Simulation summary

Task: estimate the DD-PBE0 on HSE06 geometries result for Al_Si-V_C in zinc-blende SiC (3C polytype, charge 0, spin 1/2, about Cs symmetry, nucleus: Si with 3 C at 1.87 to 1.90 Å, with the most spin).
Answer: Voronoi spin population of the atom 0.340 electrons

Task: estimate the hybrid DFT (HSE06) result for Nb on Hf's site next to interstitial N in monoclinic HfO2 (space group P21/c) (charge +1, spin 1/2, about C1 symmetry, nucleus: Hf with 6 O at 2.03 to 2.24 Å and 1 N at 2.21 Å, 2.21 Å from the atom with the most spin) (remark: this charge is never the stable one).
Answer: Voronoi spin population of the atom 0.002 electrons, net p-electron spin within the atom's projector augmented-wave sphere 0.001 electrons and d-orbital spin population in the atom's PAW sphere -0.001 electrons

Q: What does DD-PBE0 on HSE06 geometries give for Ir_Si in beta-Si₃N₄ (charge -2, spin 1/2, about C1 symmetry, nucleus: Si with 4 N at 1.63 to 1.77 Å, 3.04 Å from the atom with the most spin) (remark: the ground state is unsure)?
A: The Voronoi spin population of the atom is 0.003 electrons.

Q: What does hybrid DFT (HSE06) give for Si on Zr's site next to Ta on Zr's site in monoclinic ZrO2 (space group P21/c) (charge 0, spin 1/2, about C1 symmetry, nucleus: Si with 3 O at 1.66 to 1.69 Å, part of the defect and with the most spin) (remark: this charge is never the stable one)?
A: The Voronoi spin population of the atom is 0.611 electrons, the s-orbital spin population in the atom's PAW sphere is 0.174 electrons, the net p-electron spin within the atom's projector augmented-wave sphere is 0.174 electrons and the d-orbital spin population in the atom's PAW sphere is 0.007 electrons.

Task: estimate the DD-PBE0 on HSE06 geometries result for Ag_Si-Hᵢ in Si (charge 0, spin 1, about C3v symmetry, nucleus: Si with 1 H at 1.49 Å and 3 Si at 2.33 Å, 4.29 Å from the atom with the most spin) (remark: not fully relaxed).
Answer: Voronoi spin population of the atom 0.007 electrons

Task: estimate the hybrid DFT (HSE06) result for Tc on Ti's site in rutile TiO2 (space group P42/mnm) (charge +1, spin 1, about C2 symmetry, nucleus: Ti with 6 O at 1.88 to 2.03 Å, 3.01 Å from the atom with the most spin, mean of 2 alike).
Answer: Voronoi spin population of the atom 0.007 electrons, s-orbital spin population in the atom's PAW sphere 0.003 electrons, net p-electron spin within the atom's projector augmented-wave sphere 0.002 electrons and d-orbital spin population in the atom's PAW sphere 0.004 electrons

Q: What does DD-PBE0 on HSE06 geometries give for Fe_Ga-Zn_Ga in beta-Ga₂O₃ (charge +1, spin 3/2, on the Ga site with 4 O at a mean 1.84 Å and the Ga site with 6 O at a mean 2.00 Å, about C1 symmetry, nucleus: Ga with 6 O at 1.91 to 2.16 Å, 3.09 Å from the atom with the most spin) (remark: the ground state is unsure)?
A: The Voronoi spin population of the atom is 0.006 electrons.

Task: estimate the PBEsol on HSE06 geometries result for Hf on Si's site next to Hf on Si's site in alpha-quartz SiO2 (space group P3221) (charge -1, spin 1/2, about C1 symmetry, nucleus: Si with 4 O at 1.58 to 1.63 Å, 5.15 Å from the atom with the most spin).
Answer: Voronoi spin population of the atom 0.005 electrons